DFT results

DyNi4As2 in P42/mnm; r2SCAN meta-GGA; reflectivity (450 nm): 43 %; reflectivity (550 nm): 47 %; reflectivity (633 nm): 53 %; reflectivity (650 nm): 53 %
Cu3S2F2 in P21/c; r2SCAN meta-GGA; incompressibility: 56 GPa
orthorhombic UVO₅ in Pbcm; r2SCAN+U shifted to the HSE06 gap; refractive index n (λ → ∞): 2.31; optical permittivity ε_opt: 5.35; refractive index at a wavelength of 589 nm: 2.44; Δn (long-wavelength limit): 0.077; refractive-index anisotropy at 589 nm: 0.076; threshold energy for direct absorption of 1 per micrometer: 2.97 eV
monoclinic Al₂(Se₂O₅)(SeO₃)₂ in Pc; r2SCAN meta-GGA; bandgap pressure coefficient αP: 21.5 meV/GPa; calculated V(dE_g/dV): -1.57 eV; calculated logarithmic volume derivative of the minimum direct bandgap: -1.87 eV; bulk modulus (K): 73.1 GPa
TiIrSe4 in C2/m; r2SCAN+rVV10; incompressibility: 41 GPa
K2InPuCl6 in P21/c; r2SCAN+U; spin splitting between the valence band edges: 0.36 eV; opposite-spin CBM relative to the overall CBM: 1.64 eV
tetragonal Ni₅GeSb in P4/mmm; r2SCAN meta-GGA; imaginary dielectric function ε2 (interband only) at 3 eV: 11; imaginary dielectric function ε2 (interband only) at 5 eV: 8.3
Pb2In(PO4)(P2O7) in P21/c; r2SCAN meta-GGA; C44: 27.2 GPa; C55: 31.1 GPa; C66: 32.0 GPa; C15: 4.9 GPa; C25: 6.4 GPa; C35: 15.1 GPa
triclinic CsCuI₂Cl₆ in P1̄; r2SCAN+rVV10; magnetization M: 0.00 μB per atom
monoclinic Zn₂P₂S₇ in C2; r2SCAN meta-GGA; modulus of rigidity: 19.7 GPa; Young's modulus (Y): 48.6 GPa; Poisson's ratio (μ): 0.24; density ρ: 2.90 g/cm3; bulk modulus (K): 28.9 GPa; universal anisotropy index (5G_V/GR + KV/KR − 6): 2.2
tetragonal La₅Cu₄Zn in P4/mmm; r2SCAN meta-GGA; calculated band gap Eg: 0.00 eV
rhombohedral Ba₂ThP₂N₆ in R3̄m; r2SCAN meta-GGA; E_f: -1.23 eV/atom
orthorhombic Ti₆VGa in Amm2; r2SCAN meta-GGA; magnetization M: 0.00 μB per atom
monoclinic NaAg₂ZnBr₆ in C2/c; r2SCAN+rVV10; E_f: -0.79 eV/atom
monoclinic Y₂Ir₂Ga₃ in C2/m, 193Ir Mössbauer parameters; r2SCAN meta-GGA; Ir isomer shift relative to Ir metal: 0.66 mm/s
orthorhombic caesium octahydrotriborate in Cmcm; r2SCAN meta-GGA; electron mass parallel to the b-axis: 0.65 m_0; electron effective mass along [001]: 1.8 m_0; electron m* (∥ a): 2.2 m_0